First-principles data

AsSe₂ [C2, No. 5] | an optimally tuned hybrid (PBE-based, with a spin-orbit correction) | calculated Eg,dir − Eg,fund (OT hybrid functional) 0.35 eV
Sn₃Na₄S₈ [C2/c, No. 15] | an optimally tuned hybrid (PBE-based, with a spin-orbit correction) | calculated Eg,dir − Eg,fund (OT hybrid functional) 0.10 eV
GaHg₂AgS₄ [I-42m, No. 121] | an optimally tuned hybrid (PBE-based, with a spin-orbit correction) | calculated Eg,dir − Eg,fund (OT hybrid functional) 0.00 eV
ReK₃N₃ [P2₁/c, No. 14] | an optimally tuned hybrid (PBE-based, with a spin-orbit correction) | calculated Eg,dir − Eg,fund (OT hybrid functional) 0.11 eV
OsSi₂ [Cmce, No. 64] | an optimally tuned hybrid (PBE-based, with a spin-orbit correction) | calculated Eg,dir − Eg,fund (OT hybrid functional) 0.16 eV
BaHgSe2 [Pmc21] | an optimally tuned hybrid (PBE-based, with a spin-orbit correction) | calculated Eg,dir − Eg,fund (OT hybrid functional) 0.07 eV
ZnRbAs [P-6m2, No. 187] | an optimally tuned hybrid (PBE-based, with a spin-orbit correction) | calculated Eg,dir − Eg,fund (OT hybrid functional) 0.09 eV
As2TeSe2 [C2/m] | an optimally tuned hybrid (PBE-based, with a spin-orbit correction) | calculated Eg,dir − Eg,fund (OT hybrid functional) 0.11 eV
Ca₂O₂F₂ [C2/m, No. 12] | an optimally tuned hybrid (PBE-based) | calculated Eg,dir − Eg,fund (OT hybrid functional) 0.53 eV | tuned short-range exact-exchange mixing parameter 39.4 % | spread of the WF selected for tuning 1.81 Å²
ordered Mg₀.₇₅Zn₀.₂₅O [Pm-3m, No. 221] | an optimally tuned hybrid (PBE-based, with a spin-orbit correction) | calculated Eg,dir − Eg,fund (OT hybrid functional) 1.05 eV
AlAsO₄ [I-4, No. 82] | an optimally tuned hybrid (PBE-based, with a spin-orbit correction) | calculated Eg,dir − Eg,fund (OT hybrid functional) 0.00 eV
LaGeBO₅ [P3₁, No. 144] | an optimally tuned hybrid (PBE-based, with a spin-orbit correction) | calculated Eg,dir − Eg,fund (OT hybrid functional) 0.02 eV
SrCa2P2 [P-3m1] | an optimally tuned hybrid (PBE-based, with a spin-orbit correction) | calculated Eg,dir − Eg,fund (OT hybrid functional) 0.41 eV
La2B4O9 [P-1] | an optimally tuned hybrid (PBE-based, with a spin-orbit correction) | calculated Eg,dir − Eg,fund (OT hybrid functional) 0.02 eV
TiGa₄O₈ [C2/m, No. 12] | an optimally tuned hybrid (PBE-based, with a spin-orbit correction) | calculated Eg,dir − Eg,fund (OT hybrid functional) 0.02 eV
GaLiS₂ [Pna2₁, No. 33] | an optimally tuned hybrid (PBE-based, with a spin-orbit correction) | calculated Eg,dir − Eg,fund (OT hybrid functional) 0.00 eV
SnIn₂CdO₆ [R3, No. 146] | an optimally tuned hybrid (PBE-based, with a spin-orbit correction) | calculated Eg,dir − Eg,fund (OT hybrid functional) 0.06 eV
Ag2InGaS4 [I-4] | an optimally tuned hybrid (PBE-based, with a spin-orbit correction) | calculated Eg,dir − Eg,fund (OT hybrid functional) 0.00 eV
GaCd₂CuSe₄ [I-42m, No. 121] | an optimally tuned hybrid (PBE-based, with a spin-orbit correction) | calculated Eg,dir − Eg,fund (OT hybrid functional) 0.00 eV
InIBr [C2, No. 5] | an optimally tuned hybrid (PBE-based, with a spin-orbit correction) | calculated Eg,dir − Eg,fund (OT hybrid functional) 0.46 eV
Zn₃Na₂F₈ [C2/m, No. 12] | an optimally tuned hybrid (PBE-based, with a spin-orbit correction) | calculated Eg,dir − Eg,fund (OT hybrid functional) 0.16 eV
chalcopyrite SnBeAs₂ | an optimally tuned hybrid (PBE-based, with a spin-orbit correction) | calculated Eg,dir − Eg,fund (OT hybrid functional) 0.19 eV
Mo₂ZnO₇ [P2₁, No. 4] | an optimally tuned hybrid (PBE-based, with a spin-orbit correction) | calculated Eg,dir − Eg,fund (OT hybrid functional) 0.00 eV
BaS₄O₁₃ [C2/c, No. 15] | an optimally tuned hybrid (PBE-based, with a spin-orbit correction) | calculated Eg,dir − Eg,fund (OT hybrid functional) 0.00 eV
Al₃CuP₂Se₂ [P-4m2, No. 115] | an optimally tuned hybrid (PBE-based, with a spin-orbit correction) | calculated Eg,dir − Eg,fund (OT hybrid functional) 0.00 eV
BaSrHfZrO6 [F-43m] | an optimally tuned hybrid (PBE-based, with a spin-orbit correction) | calculated Eg,dir − Eg,fund (OT hybrid functional) 0.00 eV
Sn₃BaS₄ [Cm, No. 8] | an optimally tuned hybrid (PBE-based, with a spin-orbit correction) | calculated Eg,dir − Eg,fund (OT hybrid functional) 0.03 eV
Ta₄Ag₂O₁₁ [R-3c, No. 167] | an optimally tuned hybrid (PBE-based, with a spin-orbit correction) | calculated Eg,dir − Eg,fund (OT hybrid functional) 0.04 eV
HfZn₂O₄ [C2/m, No. 12] | an optimally tuned hybrid (PBE-based, with a spin-orbit correction) | calculated Eg,dir − Eg,fund (OT hybrid functional) 0.00 eV
AgCu2AsS4 [I-42m] | an optimally tuned hybrid (PBE-based, with a spin-orbit correction) | calculated Eg,dir − Eg,fund (OT hybrid functional) 0.00 eV
SnRb₂Te₅ [I4/mcm, No. 140] | an optimally tuned hybrid (PBE-based, with a spin-orbit correction) | calculated Eg,dir − Eg,fund (OT hybrid functional) 0.03 eV
CaFe2O4-type Y₂SrO₄ | an optimally tuned hybrid (PBE-based, with a spin-orbit correction) | calculated Eg,dir − Eg,fund (OT hybrid functional) 0.00 eV